| Compound | Functional | Remark | Reaction energy from total electronic energies [eV] | ΔG_rxn (200 °C, each gas at 1 bar) [eV] | ΔG_rxn (300 °C, each gas at 1 bar) [eV] | ΔG_rxn (400 °C, each gas at 1 bar) [eV] |
|---|---|---|---|---|---|---|
| reaction of gaseous TiF4 with 12 SiH2I2(g) to give solid TiSi2, 6 SiI4(g), 4 SiH3F(g) and 6 H2(g) | RPBE//rev-vdW-DF2 | this method missed its lab check, putting depositions too far uphill | 0.99 | 0.35 | 0.24 | 0.12 |